Crystal & Symmetry & System & Theory & Remark & Isotropic hyperfine coupling constant of ¹⁷⁷Hf [MHz] & ¹⁷⁷Hf anisotropic hyperfine parameter b (A∥ = a + 2b) [MHz] \\
\hline
polar orthorhombic HfO2 & No. 29 & Ta_Hf-Sr_Hf associate, charge -2, spin 1/2, about C1 symmetry, nucleus: Hf with 7 O at 1.95 to 2.28 Å, 3.96 Å from the atom with the most spin & PBEsol on HSE06 geometries & hardly checked against measurements for such a metal; the electron may be partly the host's own; the isotropic part lacks core polarization & 7.91 & 0.56 \\